{"formula": "bixbyite In2O3", "sg": "Ia-3", "case": "Zn on In's site next to a vacancy of In, on the In site with 6 O neighbours at a mean 2.18 Å and the In site with 6 O neighbours at a mean 2.19 Å, net spin 3 μB at charge +1 and 2 μB at charge 0", "xc": "HISS", "remark": "the same atoms are lower as another defect; the spin is unsure; this method missed its lab check", "E(+/0) - E_VBM [eV]": 1.29, "E_CBM - E(+/0) [eV]": 2.25}
{"formula": "4H-SiC", "case": "complex of an As atom occupying a Si lattice site and the Si vacancy, on two quasi-cubic Si lattice sites, total spin moment 2 μB in the -1 charge state and 1 μB in the -2 charge state", "xc": "DD-r2SCAN", "remark": "the spin is unsure", "E(−/2−) - E_VBM [eV]": 2.49, "E_CBM - E(−/2−) [eV]": 1.01}
{"formula": "adsorbed K adatom on a free-standing pentagonal PdSe₂ sheet one layer thick", "xc": "HSE06", "remark": "such values missed their lab check", "E(+/0) - E_VBM [eV]": 1.45, "E_CBM - E(+/0) [eV]": 0.76, "position of the +1/0 defect transition level relative to E_vac [eV]": -4.52}
{"formula": "β-Ga₂O₃", "sg": "C2/m", "case": "complex of a Li atom occupying a Ga lattice site and a Ti atom occupying a Ga lattice site, charge-state-specific ground-state geometry", "xc": "DD-r2SCAN", "remark": "its two charges lie on unlike sites or axes; not checked against measurements", "E(0/−) - E_VBM [eV]": 1.96, "pressure coefficient of the (0/-1) charge transition level with respect to the valence band edge [meV/GPa]": 5, "pressure coefficient of the depth of the (0/-1) charge transition level below the conduction band edge [meV/GPa]": 40}
{"formula": "diamond cubic Si", "sg": "Fd-3m", "case": "Ge on Si's site next to interstitial Cu, net spin 0 μB at charge +1 and 1 μB at charge 0", "xc": "HSE06", "remark": "depends on the cell's size", "E(+/0) - E_VBM [eV]": 1.05, "E_CBM - E(+/0) [eV]": 0.09}
{"formula": "cubic BP", "case": "Ca atom occupying a B lattice site", "xc": "DD-RSH-CAM", "remark": "this method missed its lab check", "E(0/−) - E_VBM [eV]": 1.42, "E_CBM - E(0/−) [eV]": 0.53}
{"formula": "monoclinic ZrO₂", "sg": "P2₁/c", "case": "complex of a Sc atom occupying a Zr lattice site and the O vacancy, charge-state-specific ground-state geometry", "xc": "DD-r2SCAN", "remark": "its two charges lie on unlike sites or axes; not checked against measurements", "E(+/0) - E_VBM [eV]": 4.35, "pressure coefficient of the (+1/0) charge transition level with respect to the valence band edge [meV/GPa]": 3, "pressure coefficient of the depth of the (+1/0) charge transition level below the conduction band edge [meV/GPa]": -1}
{"formula": "Pb₂ZrTiO₆", "sg": "R3m", "case": "Fe atom occupying a Zr lattice site", "xc": "HSE06", "remark": "less sure for a partly filled d or f shell; the host's gap is unsure; this method missed its lab check", "E(+/−) - E_VBM [eV]": 0.44, "E_CBM - E(+/−) [eV]": 3.48, "E(−/2−) - E_VBM [eV]": 2.44, "E_CBM - E(−/2−) [eV]": 1.48}
{"formula": "wurtzite BeO", "sg": "P63mc", "case": "Nb on Be's site", "xc": "G0W0 from r2SCAN + r2SCAN relaxation energies", "remark": "less sure for a partly filled d or f shell; a charge may not be stable; the host's gap may be too narrow; not converged with the cell's size; not checked against measurements", "E(−/2−) - E_VBM [eV]": 9.36}
{"formula": "cubic BAs", "sg": "F-43m", "case": "C on As's site next to a vacancy of B, in its lowest form at each charge", "xc": "HSE06", "remark": "the spin is unsure; not checked against measurements", "E(0/−) - E_VBM [eV]": 0.62, "pressure coefficient of the (0/-1) charge transition level with respect to the valence band edge [meV/GPa]": 2, "pressure coefficient of the depth of the (0/-1) charge transition level below the conduction band edge [meV/GPa]": -8}
{"formula": "hexagonal La₂O₃", "sg": "P-3m1", "case": "C atom occupying an O lattice site, net spin moment: 1 μB for charge +3, 2 μB for charge +2, metastable defect configuration for charge +2", "xc": "HISS", "remark": "one charge is never the lowest (negative U); this method missed its lab check", "E(3+/2+) - E_VBM [eV]": 4.61, "E_CBM - E(3+/2+) [eV]": 1.29}
{"formula": "m-HfO₂", "case": "interstitial Ta atom, charge-state-specific ground-state geometry", "xc": "r2SCAN", "remark": "not checked against measurements", "E(+/0) - E_VBM [eV]": 3.79, "pressure coefficient of the (+1/0) charge transition level with respect to the valence band edge [meV/GPa]": -2, "pressure coefficient of the depth of the (+1/0) charge transition level below the conduction band edge [meV/GPa]": 7}
{"formula": "cubic SrTiO₃", "sg": "Pm-3m", "case": "Co atom occupying a Sr lattice site", "xc": "r2SCAN with HSE06 band edges", "remark": "less sure for a partly filled d or f shell; the host's gap is unsure; this method missed its lab check", "E(0/−) - E_VBM [eV]": 2.90, "E_CBM - E(0/−) [eV]": 0.44}
{"formula": "rutile MgF₂", "case": "Ir atom occupying a Mg lattice site", "xc": "G0W0 from r2SCAN + r2SCAN relaxation energies", "remark": "spin-orbit coupling matters here, and is left out; less sure for a partly filled d or f shell; a charge may not be stable; an unsure finite-size correction; the host's gap may be too narrow; not converged with the cell's size; not checked against measurements", "E(2−/3−) - E_VBM [eV]": 11.51}
{"formula": "wurtzite AlN", "case": "Tc atom occupying an Al lattice site, total spin moment of 1 μB in the +1 charge state and 0 μB in the 0 charge state", "xc": "HISS", "remark": "this method missed its lab check", "E(+/0) - E_VBM [eV]": 3.20, "E_CBM - E(+/0) [eV]": 3.41}
{"formula": "rutile TiO₂", "case": "Os atom occupying a Ti lattice site, total spin moment of 0 μB in the +4 charge state and 1 μB in the +3 charge state", "xc": "DD-r2SCAN", "remark": "an unsure charge correction; depends on the cell's size", "E(4+/3+) - E_VBM [eV]": 0.75, "E_CBM - E(4+/3+) [eV]": 2.73}
{"formula": "Ga₃AlP₄", "sg": "P-43m", "case": "Ag atom occupying an Al lattice site, ordered phase of the alloy", "xc": "HSE06", "remark": "less sure for a partly filled d or f shell", "E(0/−) - E_VBM [eV]": 0.50, "E_CBM - E(0/−) [eV]": 1.79, "E(−/2−) - E_VBM [eV]": 0.92, "E_CBM - E(−/2−) [eV]": 1.37}
{"formula": "cristobalite-like GeSe₂", "sg": "I-42d", "case": "Te atom occupying a Se lattice site", "xc": "DD-RSH-CAM", "E(+/0) - E_VBM [eV]": 0.34, "E_CBM - E(+/0) [eV]": 2.51, "E(0/2−) - E_VBM [eV]": 2.43, "E_CBM - E(0/2−) [eV]": 0.43}
{"formula": "MgZnSe₂", "sg": "P-4m2", "case": "interstitial Ni atom, ordered phase of the alloy", "xc": "r2SCAN+rVV10 with HSE06 band edges", "remark": "a lower state may be missing; less sure for a partly filled d or f shell; the host's gap may be too narrow", "E(2+/+) - E_VBM [eV]": 0.59, "E_CBM - E(2+/+) [eV]": 2.35, "E(+/0) - E_VBM [eV]": 1.71, "E_CBM - E(+/0) [eV]": 1.23}
{"formula": "wurtzite GaN", "case": "complex of a Ca atom occupying a Ga lattice site and the Ga vacancy, total spin moment of 2 μB in the -2 charge state and 1 μB in the -3 charge state", "xc": "HSE06", "remark": "one charge is never the lowest (negative U); the pair isn't bound at some charges", "E(2−/3−) - E_VBM [eV]": 2.05, "E_CBM - E(2−/3−) [eV]": 1.16}
{"formula": "cubic Y2O3", "sg": "Ia-3", "case": "Ge on Y's site next to interstitial H, in its lowest form at each charge", "xc": "DD-r2SCAN", "remark": "the pair may not be bound; its two charges lie on unlike sites or axes; not checked against measurements", "E(0/2−) - E_VBM [eV]": 4.83, "pressure coefficient of the (0/-2) charge transition level with respect to the valence band edge [meV/GPa]": 11, "pressure coefficient of the depth of the (0/-2) charge transition level below the conduction band edge [meV/GPa]": 18}
{"formula": "corundum (Al₂O₃)", "case": "interstitial Fe atom, total spin moment of 1 μB in the +3 charge state and 0 μB in the +2 charge state", "xc": "r2SCAN", "remark": "the spin is unsure; a lower electronic state was found; this method missed its lab check", "E(3+/2+) - E_VBM [eV]": 1.36, "E_CBM - E(3+/2+) [eV]": 5.79}
{"formula": "diamond-cubic Ge", "case": "complex of substitutional P and a vacancy, charge-state-specific ground-state geometry", "xc": "DD-r2SCAN", "remark": "the spin is unsure", "E(0/−) - E_VBM [eV]": 0.14, "pressure coefficient of the (0/-1) charge transition level with respect to the valence band edge [meV/GPa]": 0, "pressure coefficient of the depth of the (0/-1) charge transition level below the conduction band edge [meV/GPa]": 48}
{"formula": "rock-salt PbS", "case": "Sb atom occupying a S lattice site", "xc": "DD-RSH-CAM + a hydrogenic model with r2SCAN's band mass", "remark": "spin-orbit coupling matters here, and is left out; this method missed its lab check", "E(0/−) - E_VBM [eV]": 0.00, "E_CBM - E(0/−) [eV]": 0.59}
{"formula": "BN", "sg": "F-43m", "case": "N vacancy, total spin moment of 0 μB in the +3 charge state and 1 μB in the +2 charge state", "xc": "HISS", "remark": "this method missed its lab check", "E(3+/2+) - E_VBM [eV]": 1.02, "E_CBM - E(3+/2+) [eV]": 5.63}
{"formula": "normal spinel MgAl₂O₄", "case": "Re atom occupying an Al lattice site", "xc": "r2SCAN with HSE06 band edges", "remark": "spin-orbit coupling matters here, and is left out; less sure for a partly filled d or f shell; the host's gap may be too narrow", "E(−/2−) - E_VBM [eV]": 6.85, "E_CBM - E(−/2−) [eV]": 0.33}
{"formula": "an extra Ni atom in amorphous SrTiO3", "case": "mean over cells' lowest sites", "xc": "r2SCAN", "remark": "not checked against measurements; a learned potential made the glass", "E(3+/2+) - E_VBM [eV]": 0.52, "E(2+/+) - E_VBM [eV]": 2.20, "E(+/0) - E_VBM [eV]": 2.85}
{"formula": "diamond (C)", "case": "complex of substitutional Al and a vacancy, total spin moment of 2 μB in the -1 charge state and 1 μB in the -2 charge state", "xc": "r2SCAN", "remark": "this method missed its lab check", "E(−/2−) - E_VBM [eV]": 2.41, "E_CBM - E(−/2−) [eV]": 1.95}
{"formula": "alpha-TeO2", "sg": "P41212", "case": "Li on Te's site", "xc": "r2SCAN with HSE06 band edges", "remark": "the host's gap may be too narrow; the carriers probably lie mostly on the host's atoms", "E(−/3−) - E_VBM [eV]": 1.47, "E_CBM - E(−/3−) [eV]": 2.69}
{"formula": "Si₂CN₄", "sg": "Aea2", "case": "S atom occupying a N lattice site, Wyckoff 8b site, 1-fold coordinated by C, mean neighbour distance 1.21 Å", "xc": "DD-RSH-CAM", "remark": "a charge may not be stable; the carriers may be the host's own; this method missed its lab check", "E(2−/3−) - E_VBM [eV]": 7.16, "E_CBM - E(2−/3−) [eV]": 0.30}
{"formula": "HfZrO4", "sg": "Cmmm", "case": "Ba on Hf's site", "xc": "DD-RSH-CAM", "remark": "the carriers may be the host's own; a charge may not be stable", "E(2+/+) - E_VBM [eV]": 1.34, "E_CBM - E(2+/+) [eV]": 5.18}
{"formula": "C-type Dy₂O₃", "case": "interstitial Ar atom", "xc": "DD-RSH-CAM", "remark": "the carriers may be the host's own; a lower state may be missing; the host's gap may be too wide; this method missed its lab check; 4f levels left out", "E(0/−) - E_VBM [eV]": 6.21, "E_CBM - E(0/−) [eV]": 0.51}